Simulation summary

Within PBEsol, Gd-site W in M-type gadolinium tantalate (1 in every 4 substituted) is found to have a substitution energy of 8.40 eV.

The (10-10) surface of MgIr2 (P63/mmc) (4.5 Å film) was studied in optPBE-vdW, where its work function equals 4.41 eV.

Within LDA, a GeIrMgRu(110) slab (F-43m) (film 6.4 angstroms in thickness) (remark: doubtful: it includes the strain energy of another functional's geometry) is found to have a surface energy of 2.08 J/m².

W-site Nb in C3Hf2SiW2 (P63/mmc) (8.33% Nb-doped) was studied in HSE06, where its density of states within about 0.4 eV of the Fermi level equals 0.277 states/eV per atom.

La2NiPdSb2 (P-6m2) was studied in PET-OMat-S (machine-learned potential), where its formation energy equals -0.99 eV per atom.

Within PBEsol, neutral antisite Si on the Ge sublattice (site 1 of 3) in ordered Ge1.5SnSi0.5N4 (Pm) (calculated in a cell of 28 atoms) is found to have a calculated widest gap near the Fermi level of 1.451 eV and a calculated gap between filled and empty levels of 1.451 eV.

AsO8Sc2V (I-4m2) was studied in HSE06, where its volume equals 11.7 Å³ per atom.

Within PBEsol, V substituting for Ti in Sr3TiO5 (I4/mcm) (1 in 4) is found to have a net spin moment of the cell of 1 μB and a largest spin moment on one atom of 0.703 μB.

Within HSE06+D3(BJ), a sheet of V2MoS6 (C2/m) (2 layers) is found to have a calculated band gap of 0.00 eV.

Within PBEsol, a BiLi9Sb2(001) slab (Immm) (film 20.8 angstroms in thickness) is found to have an electron affinity of 3.12 eV.

Within r2SCAN, Mn2CoNi (C2/m) is found to have a volume of 10.2 Å³ per atom.

Within r2SCAN, the (010) surface of Pb4SSe3 (C2/m) (4.3 Å film) is found to have a mean distance to the nearest neighbour of 2.785 Å, a distance between the film's outermost nuclei of 2.222 Å and a shortest distance between two atoms of 2.713 Å.

A neutral Ca-on-Sr antisite in SrCa3Mg4 (P4/mmm) (32-atom cell) was studied in r2SCAN, where its density of states within about 0.4 eV of the Fermi level equals 0.795 states/eV per atom.

Within evGW0@r2SCAN, ordered ZnSe0.4Te0.6 (Imm2) is found to have a calculated widest gap near the Fermi level of 2.115 eV and a calculated gap between filled and empty levels of 2.115 eV.

Within PBEsol, AsP3Pd2Sr (Imm2) is found to have a bulk modulus of 97 GPa.

Within PBEsol, Br4HgTl2 (C2/m) is found to have a formation energy of -0.77 eV per atom.